DFT results

Calculations on Mo(C2H5)F2 on Mo(110) with rev-vdW-DF2 yield a shortest bond from adsorbate Mo to surface Mo of 2.47 Å, a shortest bond from adsorbate C to surface Mo of 2.35 Å, a shortest bond from adsorbate H to surface Mo of 1.97 Å, a shortest bond from adsorbate F to surface Mo of 2.08 Å, a Mo-C bond length within the adsorbate of 2.21 Å and a C-H bond length within the adsorbate of 1.17 Å.